{"formula": "cleavage of Si₃H₈* into SiH₃SiHSiH₃* and H* on the (100) face of Co/Si-terminated CoSi predosed with 1.3 iPr-amd per square nanometre", "case": "1.56 nm² cell, iPr-amd: N,N'-diisopropylacetamidinate", "xc": "RPBE//rev-vdW-DF2", "remark": "the clean surface's cell may differ in width; the clean surface's value is doubtful", "transition-state energy relative to that on the clean surface, both referenced to the gas phase [eV]": 0.99}
{"formula": "gas-phase protolysis Cu(iPr-amd) + (CH3)3CNH2 → Cu((CH3)3CNH) + HiPr-amd", "case": "HiPr-amd: N,N'-diisopropylacetamidine, iPr-amd: N,N'-diisopropylacetamidinate", "xc": "PBE0-D3(BJ)//ωB97X-D3(BJ)", "remark": "the same calculation in ωB97M-V missed its lab check on activation energies; the saddle lies below the separated products", "enthalpy barrier at 298 K with respect to the free reactants on the singlet potential energy surface [kJ/mol]": -95.5}
{"formula": "Ag diffusion in bulk Ir", "xc": "PBEsol", "remark": "the same calculation in r2SCAN missed its lab check", "activation energy of diffusion, E_a, with any defect formation energy included [eV]": 4.41}
{"formula": "HfSiO₄", "sg": "I4₁/amd", "case": "complex of N substituting for O and a Si antisite on the Hf site, charge +3, atom: O with 1 N at 1.46 Å, 1 Si at 1.74 Å and 1 Hf at 2.28 Å, 1.5 Å from the defect", "xc": "HSE06 ΔSCF on r2SCAN geometries", "remark": "such values missed their lab check", "O 1s BE shift vs. pristine crystal [eV]": 3.35}